O vacancy in amorphous In–Ga–Zn–O with a cation ratio In:Ga:Zn of 3:2:1, mean over samples, E$_F$ = E$_c$, versus ½O$_2$ by HISS (remark: a learned potential made the glass; not checked against measurements) → E$_{form}$ (q = +2, most stable site) 2.83 eV, E$_{form}$ (q = 0, most stable site) 2.68 eV
O vacancy in amorphous In–Ga–Zn–O with a cation ratio In:Ga:Zn of 2:1:1, N = 171 atoms, sample 1, E$_F$ − E$_{CBM}$ = 0, with respect to ½O$_2$ by DD-PBE0 (remark: a learned potential made the glass; not checked against measurements; corrected for the glass's own relaxation) → E$_{form}$ (q = +2, most stable site) 2.87 eV
hydrogen interstitial in low-density a-InGaZnO$_4$ with a density of 5.24 g cm⁻³, N = 168 atoms, sample 3, E$_F$ − E$_{CBM}$ = 0, with respect to ½H$_2$ by HSE06 hybrid DFT (remark: a learned potential made the glass; not checked against measurements) → E$_{form}$ (q = +1, most stable site) -1.18 eV, minimum E$_{form}$ over sites (q = -1, non-hydride structures omitted at q = -1) 0.19 eV, ΔE$_f$ of OH adjacent to two trapped electrons at its lowest-energy site (q = -1) -0.74 eV
O vacancy in amorphous In–Ga–Zn–O with a cation ratio In:Ga:Zn of 1:3:6, N = 154 atoms, sample 2, E$_F$ − E$_{CBM}$ = 0, with respect to ½O$_2$ by DD-PBE0 (remark: a learned potential made the glass; not checked against measurements; corrected for the glass's own relaxation) → E$_{form}$ (q = +2, most stable site) 3.16 eV